At the TASK level, a near-interfacial O_i defect in the Al₂O₃-on-4H-SiC(0001) structure (0.5 Å into the amorphous Al₂O₃ from interface 2, the C face, (0001̄), of 4H-SiC against Al₂O₃, bonded to 3 Al at charge 0, bonded to 4 Al at charge -2) (remark: one site in one model; shallow levels aren't counted; includes a wider rearrangement of the stack; the defect moves or rebonds away from this site; its depth differs with its charge) shows a favored charge state with the Fermi energy at the 4H-SiC VBM of 0.00 e and an equilibrium charge state at EF = EC in 4H-SiC of -2 e.

At the DFT-r2SCAN level, C on Si's site near the interface of nitrided SiO2 on the polar faces of 4H-SiC (1.1 Å into the 4H-SiC from interface 2, the C face, (000-1), of 4H-SiC against nitrided SiO2, at a site bonded to 2 C + 2 N) (remark: one site in one model; shallow levels aren't counted; includes a wider rearrangement of the stack; its rebonding leaves an atom further out short of a bond) shows a favored charge state with the Fermi energy at the 4H-SiC VBM of 2 e and an equilibrium charge state at EF = EC in 4H-SiC of -2 e.